First-principles data

Calculations on Sc2FeRu3C2P2 [Cm] (biaxially strained by +0.8% in the (100) plane) with DFT-PBEsol yield a mean atomic volume of 13.1 A^3/atom.

With DFT-PBEsol, we obtain for CrNi6Sn [P4/mmm] (uniaxially strained by +2% along [001]) a mean atomic volume of 11.6 A^3/atom.

Calculations on Mg2CdZnSe4 [Cm] with DFT-r2SCAN yield a mean atomic volume of 25.9 A^3/atom.

Calculations on stannite-type Cu2ZnSiTe4 (biaxially strained by +2.4% in the (001) plane) with DFT-HSE06 yield a mean atomic volume of 27.4 A^3/atom.

Calculations on K3SeO4F [P-43m] with DFT-HSE06 yield a mean atomic volume of 19.1 A^3/atom.

With MACE-MPA-0+D3(BJ) (machine-learned potential), we obtain for CsLiTeBr4Cl2 [C2] a mean atomic volume of 36.0 A^3/atom.

Calculations on NaAuC2 [P4/mmm] (biaxially strained by -1% in the (001) plane) with DFT-r2SCAN yield a mean atomic volume of 17.7 A^3/atom.

With EAM (force field), we obtain for Pt2NiAl3 [P-4m2] (at 8 GPa) a mean atomic volume of 15.4 A^3/atom.

Calculations on V8CrRe [C2/m] with DFT-r2SCAN yield a mean atomic volume of 13.1 A^3/atom.

With DFT-PBEsol, we obtain for BaAgN [C2/c] a mean atomic volume of 22.0 A^3/atom.

With PET-OMat-S (machine-learned potential), we obtain for Ba4SnGeBi4 [Cm] (+1.2% biaxial strain in the (010) plane) a mean atomic volume of 40.1 A^3/atom.

Calculations on Cs6BiSbTe6 [R3m] with DFT (LDA) yield a mean atomic volume of 42.7 A^3/atom.